r2SCAN run on NiAu4Li (P4/mmm) finished: density of states N(E) averaged over approximately EF ± 0.2 eV = 0.495 states/eV per atom